compound; symmetry; case; functional; remark; result
AlN(0001), with NH2 on three in four of the top Al atoms and NH3 on the rest, carrying the product of N-H* + Mo(NtBu)2(NMe2)2 → N-Mo(NtBu)2(NMe2)* + HNMe2; -; reaction Mo(NtBu)2(NMe2)* + H2 → MoH(NtBu)2* + HNMe2, slab cell with a surface area of 1.00 nm²; r²SCAN+rVV10; "not checked against measurements; the adsorbed and transition states count from slightly different forms of the surface; the polar slab has an unscreened field; the precursor's own reaction is doubtful; the reference surface relaxed to a lower form"; activation barrier (from the adsorbed state) 1.70 eV
reaction RuO* → Ru* + O* on Ru/Si-terminated CsCl-type RuSi(110); -; -; harmonic transition-state theory on rev-vdW-DF2; this method missed its lab check on barriers; "log10 of the forward rate constant in s⁻¹ (200 °C) 5.2; log10 of the forward rate constant in s⁻¹ (300 °C) 6.5; log10 of the forward rate constant in s⁻¹ (400 °C) 7.4; log10 of the backward rate constant in s⁻¹ (300 °C, per site at unit coverages) 4.9"
electron-induced dipolar dissociation of gaseous NbO2F into O⁻ and NbOF⁺; -; -; r²SCAN-D4//ωB97X-D3(BJ); not checked against measurements; thermochemical threshold energy at 0 K 13.46 eV
gas-phase dissociative ionization e⁻ + SiCl2(NCMe) → SiCl2⁺ + MeCN + 2 e⁻; -; NCMe: acetonitrile; ωB97M-V//ωB97X-D3(BJ); not checked against measurements; thermochemical threshold energy at 0 K 10.03 eV
reaction Al(hfac)I2* → AlI2* + hfac* on Al-terminated θ-CuAl2(001); -; hfac: hexafluoroacetylacetonate; harmonic transition-state theory on RPBE//rev-vdW-DF2; -; log10 of the reaction probability per collision from the gas (300 °C) -2.2
rhombohedral Bi2Te3; R-3m; interstitial Cl, with the pure elements as reservoirs; rev-vdW-DF2 with HSE06 band edges; "a lower state may be missing; not converged with the cell's size; not checked against measurements"; "formation energy with Fermi level in mid gap 0.44 eV; most stable charge with Fermi level in mid gap -1 e"
c-boron monophosphide; -; interstitial As atom, net charge -1 e; DFT-r2SCAN; -; "distance from As to P (the 2nd nearest P) 2.53 Å; stretching force constant between As and P (the 2nd nearest P) 4.3 eV/Å²; distance from As to P (the 3rd nearest P) 2.57 Å; stretching force constant between As and P (the 3rd nearest P) 4.3 eV/Å²"
Pca2₁ ZrO2 with 3.12% Mg on cation sites, compensated by vacancies on 1.56% of O sites; -; (001) film, -2% biaxial strain, Zr31MgO63 SQS cell, single domain, axis 1 = long axis, axis 3 ∥ P (fluorite reference); DFT-r2SCAN; not checked against measurements; "elastic constant C44 83 GPa; elastic constant C55 88 GPa; elastic constant C66 129 GPa"
monoclinic hafnium(IV) oxide; -; interstitial Ti atom, using elemental reference phases for the atomic chemical potentials; rev-vdW-DF2 with HSE06 band edges; "a lower state may be missing; an unsure finite-size correction; not checked against measurements"; "formation energy with Fermi level in mid gap 0.60 eV; most stable charge with Fermi level in mid gap 3 e"
YF3(010) facet; -; reaction Y(C2H5)* + F* + C2H6(g) → Y(C2H5)2* + HF(g) at a top Y atom (originally bonded to 8 F), A = 1.66 nm² per surface cell; r²SCAN+rVV10; not checked against measurements; reaction energy of the ligand's uptake 3.04 eV
Zr–O bond cleavage in Zr(OH)2F-OZr(OH)3 (a cluster model of ZrO2) by F⁻ in aqueous solution; -; microsolvated by 3 extra waters, 1 mol/L etchant, metal binds the entering ligand first; ωB97M-V/SMD//B3LYP-D4; "this method missed its lab check; includes the metal's uptake of water; the metal may hold too few waters; forms with a further bridge, which can be much lower, were left out"; "electronic energy of the reactant complex relative to the separated reactants -124.4 kJ/mol; electronic energy of the first transition state relative to the separated reactants (Zr-F forms and H transfer) -99.7 kJ/mol; electronic energy of the intermediate relative to the separated reactants (with the bond whole and a new group other than water on the metal) -195.3 kJ/mol; electronic energy of the second transition state relative to the separated reactants (Zr-O breaks) -144.9 kJ/mol; electronic energy of the product complex relative to the separated reactants -148.6 kJ/mol"
4H-SiC; P63mc; W on Si's site, 4H polytype, charge 0, spin 1, on the quasi-cubic site of Si, about C3v symmetry, nucleus: W with 4 C at 2.02 to 2.07 Å, part of the defect and with the most spin; PBEsol on HSE06 geometries; "transition-metal guests' couplings missed their lab check; the orbital term is left out, and may be large; the isotropic part lacks core polarization"; axial ¹⁸³W hyperfine coupling b (A∥ = a + 2b) 4.21 MHz
the reaction CH3C(CH)(CH3)NH2* + O* → CH3C(C)(CH3)NH2* + OH* on Ru(0001); -; -; harmonic transition-state theory on r²SCAN+rVV10//rev-vdW-DF2; the same calculation in rev-vdW-DF2 missed its lab check on barriers; "log10 of the forward rate constant in s⁻¹ (200 °C, per site at unit coverages) -1.5; log10 of the forward rate constant in s⁻¹ (300 °C, per site at unit coverages) 1.1; log10 of the forward rate constant in s⁻¹ (400 °C, per site at unit coverages) 2.9; log10 of the backward rate constant in s⁻¹ (300 °C, per site at unit coverages) 2.4"
Lu-substituted AlN in the rocksalt structure (Lu cation-site fraction 4.17%); -; no applied stress, one SQS realization with cell contents Al46Lu2N48; HSE06 on r²SCAN+rVV10 geometries; this method missed its lab check; calculated band gap (counting any defect levels) 5.40 eV
amorphous-phase ZrO2; -; one He atom, bottleneck of one cell, ring = 4 Zr + 4 O, d(bottleneck center–nearest atom) = 1.55 Å in the unperturbed host, guest–host d_min = 2.03 Å for He···O; r²SCAN on r²SCAN+rVV10 geometries; "not checked against measurements; a learned potential made the glass; bonds of the glass change"; "barrier to permeation (highest point of the easiest path through the glass, relative to the free gas) 1.81 eV; barrier to diffusion (highest point of the easiest path through the glass, relative to the lowest site) 1.41 eV"
bare W(110); -; "reaction [S]* + Mo(NMe2)4 → NMe2* + [S]Mo(NMe2)3* (Mo(NMe2)4 = tetrakis(dimethylamido)molybdenum) at a full inhibitor layer of butanethiol (bound by BuSH → C4H9* + S* + ½ H2; 2.7 per nm²), 1.48 nm² cell"; r²SCAN+rVV10; not checked against measurements; "reaction energy (from the separated reactants to the adsorbed products) -0.72 eV; reaction energy (from the separated reactants to the separated products) 1.67 eV"